Calculated properties

[r2SCAN+D3(BJ)] monoclinic OSSe₃TeZr₃ (No. 8): S–neighbour distance averaged over the 3 closest atoms = 2.587 Å, O–neighbour distance averaged over the 3 closest atoms = 2.131 Å
[r²SCAN] hexagonal Nb₂Sn₃Zr₃ (No. 193): density of electronic states g(E) within roughly 0.4 eV on either side of the Fermi level = 0.642 states/eV per atom
[r²SCAN] trigonal As₂Hf₃Sb₂Zr (No. 156), Asᵢ× defect, 32-atom cell: maximum atomic displacement in the host lattice = 0.451 Å
[HISS] GdPd2Si (Pnma), (100) surface, 3.7 Å film: density of electronic states g(E) within roughly 0.2 eV on either side of the Fermi level = 0.368 states/eV per atom, spin polarisation of the electronic states near the Fermi level = 26.28 %, maximum local spin moment = 7.107 μ_B
[HISS] orthorhombic copper(II) molybdate (No. 63), (110) surface plane, 4.8 Å film: computed bandgap energy = 4.42 eV
[r2SCAN+rVV10] cubic RhSnZn (No. 216): density of electronic states g(E) within roughly 0.4 eV on either side of the Fermi level = 0.433 states/eV per atom
[r2SCAN+D3(BJ)-ATM] trigonal Al₅As₄GaP₂ (No. 156), V_Al× defect (site 4 of 5), 48-atom cell, from the pure elements (remark: doubtful: it includes the strain energy of another functional's geometry): formation energy E_f = 5.01 eV
[r²SCAN] Ni7GaP2 (I4/mmm), neutral Ni vacancy (10-fold site), 50-atom cell, from the pure elements: formation energy E_f = 0.96 eV
[GGA-PBEsol] TlCu3Se2 (C2/m), (100) surface, 13.8 Å film: E_vac − E_CBM = 3.89 eV
[GAM] monoclinic Al₃Ga₂N₅ (No. 12), Oᵢ× defect, 40-atom cell, from the pure elements (remark: doubtful: it includes the strain energy of another functional's geometry): formation energy E_f = 2.04 eV
[r2SCANh] tetragonal AsIn₄P₃ (No. 115): computed largest energy gap near the Fermi level = 1.221 eV, computed gap between the highest occupied and lowest unoccupied levels = 1.221 eV
[MS1] LuCd, (110) film, about 13 Å thick, with Hg for the outermost Cd: workfunction = 3.75 eV
[optB88-vdW] tetragonal Ga₃In₂P₅ (No. 119), (100) surface plane, 7.9 Å film (remark: doubtful: it includes the strain energy of another functional's geometry): surface energy σ = 0.82 J/m2
[r2SCAN+D3(BJ)] tetragonal Br₅Cs₂FRe (No. 107) (remark: not the ground state): heat of formation = -1.66 eV per atom
[DFT-LDA] cubic Mo₃Ni (No. 223), Pb_Mo defect, 1 in 24: density of electronic states g(E) within roughly 0.4 eV on either side of the Fermi level = 1.035 states/eV per atom
[MACE-MPA-0 (machine-learned potential)] tetragonal CaGa₂NiRu (No. 119), (100) surface plane, 6.2 Å film: surface energy σ = 1.26 J/m2
[DFT-LDA] Mg2Ir3Zn6, (100) film, about 9 Å thick (on the ordered crystal's own axes), with Cd for the outermost Mg: workfunction = 3.98 eV
[HISS] tetragonal InSn₃ (No. 139), (100) surface plane, 9.3 Å film: workfunction = 4.09 eV
[PET-OMAD-S+D3(BJ) (machine-learned potential)] trigonal Cd₅S₂Te₄Zn (No. 156), V_Te× defect (site 3 of 4), 48-atom cell, from the pure elements: formation energy E_f = 2.05 eV
[GGA-PBEsol] LaPO4 (P6222), neutral Cu interstitial, 36-atom cell, from the pure elements: formation energy E_f = 3.54 eV
[BEEF-vdW] monoclinic Se₄Ta₂Ti (No. 12), (010) surface plane, 8.5 Å film (remark: doubtful: it includes the strain energy of another functional's geometry): surface energy σ = 1.01 J/m2
[GGA-PBEsol] tetragonal Ga₄SrY (No. 119): lowest ω_opt(Γ) (< 0 if imaginary) = 55.34 1/cm
[r²SCAN] orthorhombic Ni₃Rh₃Ta₂ (No. 47), Ni_Rh× defect (site 1 of 3), 32-atom cell, from the pure elements (remark: doubtful: it includes the strain energy of another functional's geometry): formation energy E_f = 0.47 eV
[optB86b-vdW] cubic CrFeTa₂ (No. 225), V_Ta× defect, 32-atom cell (remark: doubtful): total spin magnetic moment of the cell = 0.013 μ_B